DFT results

formula & symmetry & method & result \\
\hline
orthorhombic RhAl$_3$ & Cmcm, orthorhombic & PBEsol & polycrystalline transverse sound velocity 3.790 km s⁻¹; Debye temperature from elastic constants 510.5 K \\
cubic NiSiP & F$\bar{4}$3m, cubic & LDA & density of states within about 0.2 eV of the Fermi energy 0.576 states/eV per atom; avg. Fermi velocity v$_F$ 5.336 10⁵ m/s \\